DFT results

V4Ni in C2/m, -1.5% biaxial strain in the (001) plane by HSE06 => calculated band gap 0.00 eV
PtAg2Cu3 in P2/m by HSE06 => calculated band gap 0.00 eV
Rb4Se3S in P3m1 by HSE06 => calculated band gap 2.15 eV
Ga₂Mg₆Sr in P4/mmm, #123 by TM (remark: doubtful: the cell isn't fully relaxed) => calculated band gap 0.00 eV